Simulation summary

formula, symmetry, system, method, remark, E_vac − E_F [eV]
TiHf2CN2, No. 139, "(110) face, 8.9-Å-thick slab", DFT (PBE), -, 2.66
Ge4Te3Se, -, "Sb substituting for Te (site 2 of 2) in a sheet, 16.7% Sb", PW91, doubtful, 4.47
TiZrSi4, No. 38, "(010) face, 7.2-Å-thick slab", DFT (r2SCAN), -, 4.41
InCr2, No. 139, "(110) face, 10.6-Å-thick slab", r2SCAN+rVV10, -, 4.74